Task: estimate the r2SCAN+rVV10 result for the etch step *Ta + *OH + HF(g) → *Ta-F + H2O(g) (HF turning OH into H2O) on a-Ta₂O₅ with 4.7 surface OH sites per nm² (before the step the site Ta has bonds to O of 1.90, 1.90, 1.90, 2.04, 2.09 and 2.10 Å, 1.27 nm² slab cell) (remark: one patch of a glass that a learned potential made; the saddle covers only a later part of the step; the surface is metastable, as it has a lower form).
Answer: Ta-F distance at the transition state (a bond that the reaction forms) 2.62 Å, O-H distance at the transition state (a bond that the reaction forms) 1.20 Å, fluorine–hydrogen separation in the transition state for the bond that breaks 1.12 angstrom and oxygen–tantalum separation in the transition state for the bond that breaks 2.08 angstrom